C15H10Br4N2 [P-1] | r2SCAN+rVV10 | electron density of states mass 11 m_e | effective density of conduction states at 300 K 8.9e+20 per cm³ | distance to the next conduction band 0.00 eV | hole mass 3.7 m_e | hole density of states mass 5.0 m_e | effective density of valence states at 300 K 2.8e+20 per cm³
monoclinic Br6CsKOs [No. 5] | r2SCAN+rVV10 | hole mass (at 2° from a) 15 m_e
Au8GaSi2 [C2/m] | DFT-r2SCAN | resistivity times mean free path along worst axis 24.1 ×10⁻¹⁶ Ω m²
orthorhombic CuMn4Pd5 [No. 47] | DFT-r2SCAN | net moment 0.00 μB/atom
C12H11IO [P-1] | r2SCAN + spin-orbit coupling | valence spin splitting 0.00 meV | valence spin splitting coefficient α 0.00 eV Å | conduction spin splitting 0.00 meV | conduction spin splitting coefficient α 0.00 eV Å
monoclinic LaP2S6Tl [No. 14] | r2SCAN+rVV10 | gap slope with pressure -61.4 meV/GPa | calculated gap slope with log volume 1.81 eV | calculated least direct gap slope with log volume 1.83 eV | hydrostatic bulk modulus 29.5 GPa
Ni5GeTe2 [I4/mmm] | r2SCAN+rVV10 | plasma frequency 3.20 eV | rms Fermi velocity 3.73 ×10⁵ m/s | resistivity times mean free path 19.6 ×10⁻¹⁶ Ω m² | lowest plasma frequency 1.04 eV | highest plasma frequency 3.85 eV | resistivity times mean free path along best axis 13.7 ×10⁻¹⁶ Ω m²
tetragonal Ni2PdTa [No. 139] | DFT-r2SCAN | electrons per atom (filled shells, Ta 5d) 4.0 | band centre from the Fermi level (filled shells, Ta 5d) -3.37 eV | electrons per atom (filled shells, Ni 3d) 8.8 | band centre from the Fermi level (filled shells, Ni 3d) -2.11 eV | electrons per atom (filled shells, Pd 4d) 9.2 | band centre from the Fermi level (filled shells, Pd 4d) -4.27 eV
tetragonal Ag2CdO4 [No. 141] | DFT-r2SCAN | energy of formation -0.35 eV/atom
triclinic C8H6BrN3O2 [No. 2] | r2SCAN+rVV10 | mean Bader basin volume (C) 8.0 Å³ | mean Bader basin volume (H) 5.6 Å³ | mean Bader basin volume (O) 18.2 Å³ | mean Bader basin volume (N) 13.1 Å³ | mean Bader basin volume (Br) 35.5 Å³
triclinic C6H16Br4CuN2 [No. 2] | DFT-HSE06 | calculated band gap 2.17 eV
ZrVO4 [I41/a] | r2SCAN+U shifted to the HSE06 gap | calculated onset above band gap 0.13 eV | onset of direct absorption at 10 per μm 4.31 eV | direct absorption at 589 nm 0.00 per μm | efficiency of an ideal solar cell 0.5 μm thick by direct absorption 14.1 %